Calculated properties

tetragonal (P42/nmc) HfO2 with Sc on 6.25% of the cation sites and compensating vacancies on 1.56% of the O sites, clamped to the polar phase's (111) plane at 0% biaxial strain, in its own lowest orientation, one quasi-random Hf30Sc2O63 cell by r²SCAN+rVV10 (remark: not checked against measurements; the tetragonal cell is distorted, and is tetragonal only on average) → shortest edge length of the pseudo-cubic unit cell 5.067 Å, intermediate-length cell edge in the pseudocubic setting 5.110 Å, longest edge of the pseudocubic cell 5.139 Å
HfO₂:Dy (12.5 cat%) in the monoclinic P21/c phase with compensating V_O on 3.12% of sites, zero pressure, one Hf₂₈Dy₄O₆₂ SQS by r²SCAN+rVV10 (remark: not checked against measurements) → shortest edge length of the pseudo-cubic unit cell 5.142 Å, intermediate-length cell edge in the pseudocubic setting 5.202 Å, longest edge of the pseudocubic cell 5.298 Å
m-phase HfO₂ (P21/c) containing barium at 3.12% and niobium at 6.25% of all cations, zero pressure, one Hf₂₉Nb₂BaO₆₄ SQS by DFT-LDA (remark: not checked against measurements) → shortest edge length of the pseudo-cubic unit cell 5.063 Å, intermediate-length cell edge in the pseudocubic setting 5.159 Å, longest edge of the pseudocubic cell 5.212 Å
HfO₂:Al (6.25 cat%) in the monoclinic P21/c phase with compensating V_O on 1.56% of sites, Hf₃₀Al₂O₆₃ SQS supercell, one configuration, matched to the polar phase's (001) plane at +1% biaxial strain, own lowest-energy orientation by r2SCAN meta-GGA (remark: not checked against measurements) → shortest edge length of the pseudo-cubic unit cell 5.060 Å, intermediate-length cell edge in the pseudocubic setting 5.148 Å, longest edge of the pseudocubic cell 5.296 Å
polar orthorhombic (Pca21) ZrO₂ with Si on 6.25% of the cation sites, Zr₃₀Si₂O₆₄ SQS supercell, one configuration, matched to the polar phase's (001) plane at -3% biaxial strain, own lowest-energy orientation by r2SCAN meta-GGA (remark: not checked against measurements) → shortest edge length of the pseudo-cubic unit cell 4.908 Å, intermediate-length cell edge in the pseudocubic setting 5.168 Å, longest edge of the pseudocubic cell 5.372 Å
tetragonal (P42/nmc) ZrO2 with Ba on 3.12% of the cation sites and compensating vacancies on 1.56% of the O sites, clamped to the polar phase's (001) plane at +1% biaxial strain, in its own lowest orientation, one quasi-random Zr31BaO63 cell by r²SCAN+rVV10 (remark: not checked against measurements; the tetragonal cell is distorted, and is tetragonal only on average) → shortest edge length of the pseudo-cubic unit cell 5.094 Å, intermediate-length cell edge in the pseudocubic setting 5.113 Å, longest edge of the pseudocubic cell 5.344 Å
ZrO₂ in the tetragonal P42/nmc structure with Al replacing 6.25% of the cations, charge-balanced by vacancies on 1.56% of the O sites, Zr₃₀Al₂O₆₃ SQS supercell, one configuration, matched to the polar phase's (111) plane at +2% biaxial strain, own lowest-energy orientation by r²SCAN+rVV10 (remark: not checked against measurements; the tetragonal cell is distorted, and is tetragonal only on average) → shortest edge length of the pseudo-cubic unit cell 5.094 Å, intermediate-length cell edge in the pseudocubic setting 5.099 Å, longest edge of the pseudocubic cell 5.235 Å
monoclinic P21/c ZrO₂, lattice-matched to the polar phase's (001) plane under -3% biaxial strain, in its own preferred orientation by energy by r²SCAN+rVV10 (remark: not checked against measurements) → shortest edge length of the pseudo-cubic unit cell 4.909 Å, intermediate-length cell edge in the pseudocubic setting 5.113 Å, longest edge of the pseudocubic cell 5.405 Å
monoclinic (P21/c) HfO2 with uncompensated vacancies on 1.56% of the O sites, clamped to the polar phase's (111) plane at +2% biaxial strain, in its own lowest orientation, Hf32O63 cell by GGA-PBEsol (remark: not checked against measurements) → shortest edge length of the pseudo-cubic unit cell 4.922 Å, intermediate-length cell edge in the pseudocubic setting 5.084 Å, longest edge of the pseudocubic cell 5.303 Å
HfO₂, tetragonal, S.G. P42/nmc, 6.25% of cation sites occupied by Si, Hf₃₀Si₂O₆₄ SQS supercell, one configuration, matched to the polar phase's (001) plane at +2% biaxial strain, own lowest-energy orientation by DFT-LDA (remark: not checked against measurements; the tetragonal cell is distorted, and is tetragonal only on average) → shortest edge length of the pseudo-cubic unit cell 4.951 Å, intermediate-length cell edge in the pseudocubic setting 5.047 Å, longest edge of the pseudocubic cell 5.311 Å
HfO₂:Co (6.25 cat%) in the monoclinic P21/c phase with compensating V_O on 3.12% of sites, zero pressure, one Hf₃₀Co₂O₆₂ SQS by GGA-PBEsol (remark: not checked against measurements) → shortest edge length of the pseudo-cubic unit cell 5.105 Å, intermediate-length cell edge in the pseudocubic setting 5.154 Å, longest edge of the pseudocubic cell 5.274 Å
tetragonal (P42/nmc) HfO2 with In on 12.5% of the cation sites and Nb on 12.5% of the cation sites, stress-free, one quasi-random Hf24In4Nb4O64 cell by r2SCAN meta-GGA (remark: not checked against measurements; the tetragonal cell is distorted, and is tetragonal only on average) → shortest edge length of the pseudo-cubic unit cell 5.066 Å, intermediate-length cell edge in the pseudocubic setting 5.083 Å, longest edge of the pseudocubic cell 5.255 Å